{"formula": "monoclinic HfO2", "sg": "P21/c", "case": "F on O's site next to interstitial H, on the O site with 3 Hf neighbours at a mean 2.08 Å, net spin 0 μB at charge +2 and 1 μB at charge +1", "xc": "DD-r2SCAN + one-dimensional multiphonon theory with HSE06 coupling", "remark": "one charge is never the lowest (negative U); the pair isn't bound at some charges; from an extrapolated curve; near or past the s-wave limit, so it only shows fast capture; such values missed their lab check badly, and real capture can be far faster", "direct multiphonon capture cross-section at 300 K (electron capture at charge +2) [cm²]": 2.1e-12}
{"formula": "4H-silicon carbide", "case": "Pd substitutional on Si (Pd_Si), on the hexagonal site of Si, net spin 2 μB at charge 0 and 3 μB at charge -1", "xc": "HISS + one-dimensional multiphonon theory with HSE06 coupling", "remark": "from an extrapolated curve; other routes probably dominate; such values missed their lab check badly, and real capture can be far faster", "direct multiphonon capture cross-section at 300 K (hole capture at charge -1) [cm²]": 3.6e-21}
{"formula": "hexagonal gallium nitride", "case": "Sc–vacancy complex (Sc_Ga–V_Ga), net spin 1 μB at charge -2 and 0 μB at charge -3", "xc": "DD-r2SCAN + one-dimensional multiphonon theory with HSE06 coupling", "remark": "such values missed their lab check badly, and real capture can be far faster", "direct multiphonon capture cross-section at 300 K (electron capture at charge -2) [cm²]": 7.7e-21}
{"formula": "beta-silicon nitride", "case": "Se substitutional on N (Se_N), on the N site with 3 Si neighbours at a mean 1.73 Å, net spin 0 μB at charge +1 and 1 μB at charge 0, in a metastable form at charge +1", "xc": "DD-r2SCAN + one-dimensional multiphonon theory with HSE06 coupling", "remark": "one charge is never the lowest (negative U); one vibration describes it poorly; from an extrapolated curve; near or past the s-wave limit, so it only shows fast capture; such values missed their lab check badly, and real capture can be far faster", "direct multiphonon capture cross-section at 300 K (electron capture at charge +1) [cm²]": 3.5e-13}